Calculations on an In atom (with a share of the trapped electrons; neighbours O at 2.12, 2.22, 2.27 and 2.28 Å; nearest metal In at 2.82 Å; 4.11 Å from the defect) at interstitial H (charge -1; as a hydroxyl; nearest metals In at 2.3 Å, Ga at 2.5 Å, In at 2.5 Å, Ga at 2.8 Å and Zn at 3.0 Å) in a-InGaZnO4 cooled at a rate of 3 × 10¹² K/s with HSE06 on r2SCAN geometries (remark: such values missed their lab check, which had only other elements; a learned potential made the glass; metals trap two of the electrons, and in HSE06 such forms are almost never as stable as charge +1) yield a QCC C_Q for In-115 of -393 MHz and a quadrupolar asymmetry parameter ηQ of 0.28.

Calculations on an In atom (with a share of the trapped electrons; neighbours O at 2.27, 2.33 and 2.35 Å; nearest metal Zn at 3.32 Å; 1.66 Å from the defect) at an O vacancy (charge 0; the missing O was bonded to 2 In and 1 Ga; nearest metals In at 1.7 Å, In at 2.3 Å, Ga at 2.4 Å, Ga at 3.1 Å and Zn at 3.5 Å) in a-InGaZnO (In:Ga:Zn = 3:1:2) with DFT (r2SCAN) (remark: such values missed their lab check, which had only other elements; a learned potential made the glass; it may ionize in a larger cell) yield a QCC C_Q for In-115 of 105 MHz and a quadrupolar asymmetry parameter ηQ of 0.66.

With r2SCAN with semicore states, we obtain for an In atom (bonded to 6 O at 2.06 to 2.41 Å) (the higher in coupling of 2 such) in a-InGaZnO (In:Ga:Zn = 3:2:1) (no defects, quench #2) (remark: such values missed their lab check, which had only other elements; a learned potential made the glass) a QCC C_Q for In-115 of 289 MHz.

Calculations on an In atom (bonded to 6 O at 2.19 to 2.42 Å) in a-InGaZnO (In:Ga:Zn = 5:1:6) (no defects, quench #3) with r2SCAN with semicore states (remark: such values missed their lab check, which had only other elements; a learned potential made the glass) yield a QCC C_Q for In-115 of 124 MHz.

With r2SCAN with semicore states, we obtain for an In atom (bonded to 6 O at 2.09 to 2.40 Å) in a-InGaZnO (In:Ga:Zn = 4:1:1) (no defects, quench #4) (remark: such values missed their lab check, which had only other elements; a learned potential made the glass) a QCC C_Q for In-115 of -226 MHz.

With LAK on r2SCAN geometries, we obtain for an In atom (bonded to 6 O; 3.91 Å from the defect) at an O vacancy holding one H (charge +1; as H on metal; the missing O was bonded to 3 Ga; nearest metals Ga at 1.8 Å, Ga at 1.8 Å, Ga at 2.2 Å, Ga at 3.5 Å and Ga at 3.9 Å) in amorphous indium gallium oxide with an atomic In:Ga ratio of 1:5 (remark: such values missed their lab check, which had only other elements; a learned potential made the glass; the sign means little, as η is near 1) a QCC C_Q for In-115 of 122 MHz.

With LAK on r2SCAN geometries, we obtain for an In atom (bonded to 6 O at 2.11 to 2.36 Å) in a-InGaZnO (In:Ga:Zn = 1:1:2) (no defects, quench #1) (remark: such values missed their lab check, which had only other elements; a learned potential made the glass) a QCC C_Q for In-115 of -182 MHz.

Calculations on an In atom (bonded to 6 O at 2.08 to 2.26 Å) in a-InGaZnO (In:Ga:Zn = 4:2:3) (no defects, quench #4) with HSE06 on r2SCAN geometries (remark: such values missed their lab check, which had only other elements; a learned potential made the glass) yield a QCC C_Q for In-115 of -164 MHz.

With DFT (r2SCAN), we obtain for an In atom (bonded to 6 O at 2.11 to 2.36 Å) in amorphous In2O3 (defect-free, quenched sample 2) (remark: such values missed their lab check, which had only other elements; a learned potential made the glass) a QCC C_Q for In-115 of -144 MHz and a quadrupolar asymmetry parameter ηQ of 0.57.

With HSE06 on r2SCAN geometries, we obtain for an In atom (with a share of the trapped electrons; neighbours O at 2.10, 2.15, 2.19 and 2.30 Å; nearest metal In at 2.91 Å; 2.0 Å from the defect) at an O vacancy holding one H (charge -1; as H on metal; the missing O was bonded to 3 In and 1 Ga; nearest metals In at 2.0 Å, Ga at 2.1 Å, In at 2.2 Å, In at 2.4 Å and Ga at 3.2 Å) in amorphous In-Ga oxide (In:Ga = 1:1) (remark: such values missed their lab check, which had only other elements; a learned potential made the glass; it may ionize in a larger cell; metals trap two of the electrons, and in HSE06 such forms are almost never as stable as charge +1) a QCC C_Q for In-115 of 192 MHz and a quadrupolar asymmetry parameter ηQ of 0.79.

With HSE06 on r2SCAN geometries, we obtain for an In atom (with a share of the trapped electrons; neighbours O at 2.06, 2.14 and 2.19 Å; nearest metal In at 3.07 Å; 3.76 Å from the defect) at interstitial H (charge -1; as a hydroxyl; nearest metals In at 2.6 Å, In at 2.7 Å, In at 2.7 Å, In at 2.8 Å and In at 2.9 Å) in a-InGaZnO (In:Ga:Zn = 10:1:1) (remark: such values missed their lab check, which had only other elements; a learned potential made the glass; it may ionize in a larger cell; metals trap two of the electrons, and in HSE06 such forms are almost never as stable as charge +1) a QCC C_Q for In-115 of -196 MHz and a quadrupolar asymmetry parameter ηQ of 0.58.

With LAK on r2SCAN geometries, we obtain for an In atom (with a share of the trapped electrons; neighbours O at 2.10, 2.12, 2.21, 2.30 and 2.40 Å; nearest metal In at 2.80 Å; 2.69 Å from the defect) at interstitial H (charge -1; as a hydroxyl; nearest metals In at 2.7 Å, In at 2.7 Å, In at 2.7 Å, In at 2.8 Å and In at 2.9 Å) in amorphous indium gallium oxide with an atomic In:Ga ratio of 3:1 (remark: such values missed their lab check, which had only other elements; a learned potential made the glass; it may ionize in a larger cell; metals trap two of the electrons, and in HSE06 such forms are almost never as stable as charge +1; the sign means little, as η is near 1) a QCC C_Q for In-115 of 241 MHz and a quadrupolar asymmetry parameter ηQ of 0.93.

Calculations on an In atom (bonded to 5 O; 3.69 Å from the defect) at an O vacancy (charge +2; the missing O was bonded to 2 In and 1 Ga; nearest metals Ga at 1.8 Å, In at 2.5 Å, In at 2.6 Å, In at 2.9 Å and In at 3.4 Å) in amorphous indium gallium oxide with an atomic In:Ga ratio of 2:1 with DFT (r2SCAN) (remark: such values missed their lab check, which had only other elements; a learned potential made the glass; includes a lasting rearrangement of the glass) yield a QCC C_Q for In-115 of -277 MHz and a quadrupolar asymmetry parameter ηQ of 0.66.

Calculations on an In atom (bonded to 5 O; 2.72 Å from the defect) at interstitial H (charge -1; as a hydroxyl; nearest metals Zn at 2.4 Å, Zn at 2.5 Å, In at 2.5 Å, In at 2.6 Å and In at 2.7 Å) in amorphous indium zinc oxide with an atomic In:Zn ratio of 1:1 with LAK on r2SCAN geometries (remark: such values missed their lab check, which had only other elements; a learned potential made the glass; it may ionize in a larger cell; metals trap two of the electrons, and in HSE06 such forms are almost never as stable as charge +1; includes a lasting rearrangement of the glass) yield a QCC C_Q for In-115 of 242 MHz.

With HSE06 on r2SCAN geometries, we obtain for an In atom (bonded to 6 O; 2.72 Å from the defect) at interstitial H (charge -1; as a hydroxyl; nearest metals Ga at 2.5 Å, In at 2.5 Å, In at 2.6 Å, In at 2.7 Å and Zn at 2.8 Å) in a-InGaZnO (In:Ga:Zn = 1:1:4) (remark: such values missed their lab check, which had only other elements; a learned potential made the glass; it may ionize in a larger cell; metals trap two of the electrons, and in HSE06 such forms are almost never as stable as charge +1; includes a lasting rearrangement of the glass) a QCC C_Q for In-115 of 173 MHz.

Calculations on an In atom (bonded to 5 O; 3.67 Å from the defect) at an O vacancy (charge 0; the missing O was bonded to 1 In and 3 Zn; nearest metals In at 1.7 Å, Zn at 1.8 Å, Zn at 1.9 Å, Zn at 2.3 Å and Zn at 3.4 Å) in amorphous indium zinc oxide with an atomic In:Zn ratio of 1:3 with HSE06 on r2SCAN geometries (remark: such values missed their lab check, which had only other elements; a learned potential made the glass) yield a QCC C_Q for In-115 of 320 MHz.

With HSE06 on r2SCAN geometries, we obtain for an In atom (bonded to 5 O; to 6 O without the defect; 2.45 Å from the defect) at an O vacancy (charge 0; the missing O was bonded to 3 In and 1 Ga; nearest metals In at 2.1 Å, In at 2.1 Å, Ga at 2.2 Å, In at 2.4 Å and In at 2.6 Å) in a-InGaZnO (In:Ga:Zn = 3:1:1) (remark: such values missed their lab check, which had only other elements; a learned potential made the glass; it may ionize in a larger cell) a QCC C_Q for In-115 of 190 MHz.

With LAK on r2SCAN geometries, we obtain for an In atom (bonded to 6 O; 2.74 Å from the defect) at interstitial H (charge +1; as a hydroxyl; nearest metals Zn at 2.4 Å, Ga at 2.4 Å, In at 2.7 Å, Zn at 3.1 Å and In at 3.1 Å) in a-InGaZnO (In:Ga:Zn = 1:3:2) (remark: such values missed their lab check, which had only other elements; a learned potential made the glass) a QCC C_Q for In-115 of -204 MHz.

Calculations on an In atom (bonded to 5 O; 2.74 Å from the defect) at an O vacancy holding one H (charge +1; as H on metal; the missing O was bonded to 2 In and 2 Ga; nearest metals Ga at 1.8 Å, Ga at 2.2 Å, In at 2.3 Å, In at 2.7 Å and Ga at 3.5 Å) in amorphous indium gallium oxide with an atomic In:Ga ratio of 1:2 with LAK on r2SCAN geometries (remark: such values missed their lab check, which had only other elements; a learned potential made the glass; includes a lasting rearrangement of the glass) yield a QCC C_Q for In-115 of 472 MHz.

Calculations on an In atom (bonded to 6 O; 3.28 Å from the defect) at interstitial H (charge -1; as H on metal; nearest metals In at 1.8 Å, In at 2.6 Å, In at 2.7 Å, In at 3.0 Å and In at 3.1 Å) in amorphous indium zinc oxide with an atomic In:Zn ratio of 5:1 with LAK on r2SCAN geometries (remark: such values missed their lab check, which had only other elements; a learned potential made the glass; usually not the lowest form at this charge) yield a QCC C_Q for In-115 of 338 MHz.

Calculations on an In atom (bonded to 6 O at 2.09 to 2.24 Å) in a-InGaZnO (In:Ga:Zn = 1:2:1) (no defects, quench #1) with r2SCAN with semicore states (remark: such values missed their lab check, which had only other elements; a learned potential made the glass) yield a QCC C_Q for In-115 of 66 MHz.

With DFT (r2SCAN), we obtain for an In atom (bonded to 4 O and 1 H; to 5 O without the defect; 2.17 Å from the defect) at an O vacancy holding one H (charge +1; as H on metal; the missing O was bonded to 3 In and 1 Zn; nearest metals Zn at 1.9 Å, In at 2.2 Å, In at 2.4 Å, In at 2.6 Å and In at 3.5 Å) in a-InGaZnO (In:Ga:Zn = 2:1:1) (remark: such values missed their lab check, which had only other elements; a learned potential made the glass) a QCC C_Q for In-115 of 401 MHz and a quadrupolar asymmetry parameter ηQ of 0.29.

With HSE06 on r2SCAN geometries, we obtain for an In atom (bonded to 5 O; 2.66 Å from the defect) at interstitial H (charge -1; as a hydroxyl; nearest metals Zn at 2.5 Å, Ga at 2.5 Å, In at 2.7 Å, Ga at 2.8 Å and Ga at 2.8 Å) in a-InGaZnO (In:Ga:Zn = 2:2:1) (remark: such values missed their lab check, which had only other elements; a learned potential made the glass; metals trap two of the electrons, and in HSE06 such forms are almost never as stable as charge +1) a QCC C_Q for In-115 of 277 MHz.